formula & symmetry & method & atomic volume [A^3/atom] \\
\hline
BaCdH4 & Pnma & r2SCAN & 15 \\
La8RhTi7Nb7MoO48 & P1 & r2SCANh & 13 \\
intermetallic Ti₄Ir₂Au₂Zn & I4/mmm & r2SCAN & 16 \\
GaGe₂As & Pmn2₁ & r2SCAN & 23 \\
Ni6CuZnN2 & Pm-3m & PBEsol & 10 \\
Cs₂Cu₄TiMoTe₄Se₄ & C2 & r2SCAN & 33 \\
intermetallic Er₆Cu₂Al & Immm & r2SCAN & 25 \\
InGeO2N & C2/m & HSE06 & 12 \\
AgRu₂S₂Cl & I4/mmm & r2SCAN & 20 \\
intermetallic Zn₂Al & P3̄m1 & PBEsol & 15 \\
lithium gold tantalum oxide Li₄AuTa₇O₂₂ & R3̄ & r2SCANh & 12 \\
Be4TiN4 & P2/c & r2SCAN & 8 \\